[DFT-PBE] ordered Sn₀.₂₅Si₀.₇₅ in P-4m2: near-Fermi-level density of states (DOS, window half-width ≈ 0.4 eV) = 0.367 states/eV per atom
[optB88-vdW] Ti₂GeNiSi₂ in C2: near-Fermi-level density of states (DOS, window half-width ≈ 0.4 eV) = 0.817 states/eV per atom
[DFT-PBE] TiNbSi4 in F222, Zr substituting for Ti, 16.7% Zr: near-Fermi-level density of states (DOS, window half-width ≈ 0.4 eV) = 0.281 states/eV per atom
[DFT-PBE] Ge₅Sn₇ in Cm: near-Fermi-level density of states (DOS, window half-width ≈ 0.4 eV) = 0.155 states/eV per atom
[DFT-r2SCAN] IrFe₂Ni in P4/mmm (remark: doubtful: the average over energy may be far from the value at the Fermi level itself, and can even change the other way): near-Fermi-level density of states (DOS, window half-width ≈ 0.4 eV) = 0.746 states/eV per atom, spin polarization near the Fermi level = -63.37 %
[DFT-r2SCAN] RuCuAl₄ in R-3m: near-Fermi-level density of states (DOS, window half-width ≈ 0.4 eV) = 0.378 states/eV per atom
[r2SCAN+rVV10] Hf₃NbC₄ in R-3m: near-Fermi-level density of states (DOS, window half-width ≈ 0.4 eV) = 0.211 states/eV per atom
[DFT-PBEsol] Si₂CGe in P-4m2, N_C defect, 1 of 8 replaced: near-Fermi-level density of states (DOS, window half-width ≈ 0.4 eV) = 0.193 states/eV per atom
[DFT-PBEsol] Na₄CaCS in P-6m2, As_S defect, 1 of 4 replaced: near-Fermi-level density of states (DOS, window half-width ≈ 0.4 eV) = 0.244 states/eV per atom
[DFT (LDA)] ordered Zr₀.₇₅Ti₀.₂₅Si in Pm, In_Si defect (site 2 of 4), 1 of 16 replaced: near-Fermi-level density of states (DOS, window half-width ≈ 0.4 eV) = 0.381 states/eV per atom
[DFT (LDA)] Ta₃W₃N₄ in P4mm, O_N defect (site 4 of 4), 12.5% O doping: near-Fermi-level density of states (DOS, window half-width ≈ 0.4 eV) = 0.305 states/eV per atom
[TPSS] NbWS₂Se₂ in P-6m2: near-Fermi-level density of states (DOS, window half-width ≈ 0.4 eV) = 0.397 states/eV per atom
[DFT-PBEsol] WMoP₃As in Cm, V_Mo⁰ defect, 36-atom simulation cell: near-Fermi-level density of states (DOS, window half-width ≈ 0.4 eV) = 0.251 states/eV per atom
[DFT (LDA)] CrAu₇ in Fm-3m: near-Fermi-level density of states (DOS, window half-width ≈ 0.4 eV) = 0.330 states/eV per atom, spin polarization near the Fermi level = -0.17 %, largest atomic spin magnetic moment = 3.744 Bohr magnetons
[DFT-PBE] Ti₂NbN₃ in Immm, V_N⁰ defect (site 2 of 2), 30-atom simulation cell: near-Fermi-level density of states (DOS, window half-width ≈ 0.4 eV) = 0.444 states/eV per atom
[DFT-r2SCAN] Ti₂AlN MAX phase, Al_Ti⁰ defect, 32-atom simulation cell: near-Fermi-level density of states (DOS, window half-width ≈ 0.4 eV) = 0.418 states/eV per atom
[LAK] TaW₂Si₆ in Fmmm, Si_W⁰ defect, 27-atom simulation cell: near-Fermi-level density of states (DOS, window half-width ≈ 0.4 eV) = 0.238 states/eV per atom
[DFT (LDA)] Ti₄InAlN₂ in P-6m2: near-Fermi-level density of states (DOS, window half-width ≈ 0.4 eV) = 0.495 states/eV per atom
[DFT-PBE] Nb₂W₃ in Fmmm, V_W⁰ defect (8-fold site), 35-atom simulation cell: near-Fermi-level density of states (DOS, window half-width ≈ 0.4 eV) = 0.664 states/eV per atom
[DFT-PBE] Ba2SbVO6 in Pm: near-Fermi-level density of states (DOS, window half-width ≈ 0.4 eV) = 0.151 states/eV per atom, spin polarization near the Fermi level = 63.11 %, largest atomic spin magnetic moment = 0.605 Bohr magnetons
[DFT (LDA)] Ti₃CN₂ in P-3m1, S_N defect, 1 of 8 replaced: near-Fermi-level density of states (DOS, window half-width ≈ 0.4 eV) = 0.385 states/eV per atom
[DFT-PBEsol] MoGeSi in Pnma, Ge_Mo⁰ defect, 24-atom simulation cell: near-Fermi-level density of states (DOS, window half-width ≈ 0.4 eV) = 0.269 states/eV per atom
[rev-vdW-DF2] FeB-type HfSi in Pnma: near-Fermi-level density of states (DOS, window half-width ≈ 0.4 eV) = 0.280 states/eV per atom
[DFT-r2SCAN] PtNi₃Si₄ in Pmc2₁, V_Ni⁰ defect (site 1 of 3), 32-atom simulation cell: near-Fermi-level density of states (DOS, window half-width ≈ 0.4 eV) = 0.278 states/eV per atom